1. amorphous SiO2 surface bearing 4.1 OH groups per nm², reaction O-[C10H23Si]* + HfCl4 → O-HfCl3* + [C10H23Si]Cl at a full inhibitor layer of (dimethylamino)dimethyl(octyl)silane (bound by SiMe2(nOct)(NMe2) + H* → SiC10H23* + C2H7N; 2.8 per nm²), less one molecule per cell,, 1.45 nm² cell: r2SCAN+rVV10 (remark: an unconfirmed saddle; one patch of a glass that a learned potential made; the reference layer relaxed to a lower form; the slab has a lower form) Bader charge of the reacting O atom at the transition state -1.55 e, Bader charge of the reacting Si atom at the transition state 2.82 e, Bader charge of the reacting Hf atom at the transition state 2.56 e, Bader charge of the reacting Cl atom at the transition state -0.66 e
2. hydroxylated monoclinic HfO2(-111) slab with a terminal OH density of 2.3 nm⁻² and a bridging OH density of 2.3 nm⁻², reaction O-[C3H9Si]* + HfCl4 → O-HfCl3* + [C3H9Si]Cl at a full inhibitor layer of (dimethylamino)trimethylsilane (bound by SiMe3(NMe2) + H* → SiC3H9* + C2H7N; 3.1 per nm²), less one molecule per cell,, 1.31 nm² cell: r2SCAN+rVV10 (remark: the reference layer relaxed to a lower form) Bader charge of the reacting O atom at the transition state -1.35 e, Bader charge of the reacting Si atom at the transition state 2.90 e, Bader charge of the reacting Hf atom at the transition state 2.53 e, Bader charge of the reacting Cl atom at the transition state -0.72 e